Simulation summary

## sodium hexatitanate (C2/m), neutral O monovacancy (V_O) (site 2 of 7), supercell of 42 atoms
r2SCAN+D3(BJ)-ATM results
net spin moment of the cell: 2 μB
largest spin moment on one atom: 0.371 μB

## LiCdBO3 (P-6), neutral Li-on-Cd antisite, 36-atom cell
TASK results
net spin moment of the cell: 0.924 μB
largest spin moment on one atom: 0.085 μB

## SrY2F8 (C2), O replacing F (O_F) (site 3 of 4), 1-in-24 replacement
r2SCAN+D3(BJ) results
net spin moment of the cell: 1 μB
largest spin moment on one atom: 0.872 μB

## AuInCr4S8 (F-43m), neutral Cr monovacancy (V_Cr), supercell of 28 atoms
DFT-r2SCAN results
net spin moment of the cell: 18 μB
largest spin moment on one atom: 2.900 μB

## monoclinic ordered Sc2Hf0.5Ti0.5O5 (Cm, no. 8), mercury on the scandium site (site 1 of 4), 1 of 12 replaced
DFT-r2SCAN results
net spin moment of the cell: 1 μB
largest spin moment on one atom: 0.296 μB

## Ca4IrO6 (R-3c), P replacing O (P_O), doped with 4.17% phosphorus
DFT-PBEsol results
net spin moment of the cell: 1 μB
largest spin moment on one atom: 0.282 μB

## AgCu2PS4 (I-42m), Mn substituting for Cu, 1 in 8
DFT-r2SCAN results
net spin moment of the cell: 4 μB
largest spin moment on one atom: 3.759 μB

## Hg3Zn5S5Se3 (P3m1), Br replacing Se (Br_Se) (next to 4 Hg), 1-in-9 replacement
DFT-r2SCAN results
remark: doubtful: the moment doesn't fit the electron count, so bands are partly filled on this k-mesh
net spin moment of the cell: 0.556 μB
largest spin moment on one atom: 0.027 μB

## hexagonal perovskite Ba5Ta4O15, Sn replacing Ta (Sn_Ta) (3-fold site), 1-in-4 replacement
DFT-r2SCAN results
net spin moment of the cell: 1 μB
largest spin moment on one atom: 0.332 μB

## Y2FeZnC (P4/mmm), neutral Y-on-Zn antisite (Y_Zn), supercell of 30 atoms
DFT (LDA) results
remark: doubtful
net spin moment of the cell: 0.003 μB

## In8P3As5 (R3m), neutral P monovacancy (V_P) (site 2 of 3), supercell of 48 atoms
DFT-r2SCAN results
remark: doubtful
net spin moment of the cell: 0.333 μB
largest spin moment on one atom: 0.037 μB

## LiScRhSb (F-43m), neutral Sb vacancy, 64-atom cell
DFT (LDA) results
remark: doubtful: the moment doesn't fit the electron count, so bands are partly filled on this k-mesh
net spin moment of the cell: 1.223 μB
largest spin moment on one atom: 0.039 μB

## In4TeSe2S (Pm), Ge replacing In (Ge_In) (site 4 of 8), 1-in-16 replacement
HSE06+D3(BJ) results
remark: doubtful
net spin moment of the cell: 0.500 μB
largest spin moment on one atom: 0.081 μB

## SrPuO4 (R-3m), Ta replacing Pu (Ta_Pu), doped with 25% tantalum
PBEsol+U results
net spin moment of the cell: 5 μB
largest spin moment on one atom: 2.250 μB

## InAl7P3As5 (Cm), neutral P vacancy (next to 2 Al and 2 In), 48-atom cell
DFT-PBEsol results
remark: doubtful
net spin moment of the cell: 0.257 μB
largest spin moment on one atom: 0.025 μB

## LuScHfO5 (Cmc2_1), Cl replacing O (Cl_O) (site 2 of 5), 1-in-20 replacement
optPBE-vdW results
net spin moment of the cell: 0.999 μB
largest spin moment on one atom: 0.135 μB